Computed values

* clean (111) surface of copper, N atom (bonded to 2 C and Hf, and to Cu of the surface; one of 2 alike) of intact adsorbed Hf(NEtMe)4, coverage = 0.67/nm2: RPBE ΔSCF on r2SCAN+rVV10 geometries (remark: its lab check passed, but had no case like this) BE(N 1s) relative to the Fermi edge with single-line experimental calibration 398.16 eV